Calculated properties

formula	symmetry	case	method	remark	largest shift of a host atom [Å]
gillardite (H₆Cu₃NiO₆Cl₂)	-	neutral Ni self-interstitial, 36-atom host supercell	PBEsol	-	3.221
Sc₃In₃Al₂N₈	P3m1	neutral O interstitial defect, 32-atom host supercell	r²SCAN	-	0.170
TiPtSe₃Te	P3m1	neutral H interstitial defect, 24-atom host supercell	r2SCAN+D3(BJ)	-	0.205
Ta₅CrC₆	P1̄	neutral C self-interstitial, 36-atom host supercell	r²SCAN	-	0.250
Y₂Ru₃CoSi₄	P4̄m2	neutral Y self-interstitial, 30-atom host supercell	r²SCAN	doubtful: the result may have an error that comes from the set-up or the analysis	2.004
YFe₂O₄	C2/m	neutral Fe self-interstitial, 28-atom host supercell	r²SCAN	-	0.398
Pt₃Cu₂Al₁₀	I4/mmm	neutral H interstitial defect, 30-atom host supercell	r²SCAN	-	0.085
MgY₂S₄	Cmc2₁	neutral F interstitial defect, 42-atom host supercell	r²SCAN	-	0.448
TaWRu₆	P4/mmm	neutral B interstitial defect, 32-atom host supercell	r²SCAN	-	0.110
zinc polonide	F4̄3m	neutral F interstitial defect, 32-atom host supercell	r²SCAN	-	0.432
Al₅P₄As	Cm	neutral F interstitial defect, 50-atom host supercell	r²SCAN	-	0.315
SrMg₂PtGe	I4mm	neutral Pt self-interstitial, 25-atom host supercell	r²SCAN	-	0.525
Ca2La4As3N2	I4/mmm	neutral O interstitial, 33-atom cell	r²SCAN	-	0.504
InGaAl₃P₅	Cm	neutral In self-interstitial, 30-atom host supercell	r²SCAN	-	1.165
cesium octahydrotriborate	Cmcm	neutral B vacancy (3-fold site), 72-atom host supercell	PBEsol	-	1.294
Yb₄As₃	I4̄3d	neutral Xe interstitial defect, 28-atom host supercell	r²SCAN	-	1.083